| formula | system | method | remark | electric quadrupole coupling constant C_Q of the O-17 nucleus [MHz] |
|---|---|---|---|---|
| amorphous InGaZnO4 (cooled at 270 K/ps) | O atom (bonded to 2 In and 1 Ga; to 3 In and 1 Ga without the defect; 3.84 Å from the defect) at an O vacancy (charge +2; the missing O was bonded to 1 In and 3 Zn; nearest metals Zn at 1.9 Å, Zn at 2.1 Å, In at 2.6 Å, Zn at 2.9 Å and Ga at 3.3 Å) | HSE06 on r2SCAN geometries | such values missed their lab check; a learned potential made the glass; includes a lasting rearrangement of the glass | 5.39 |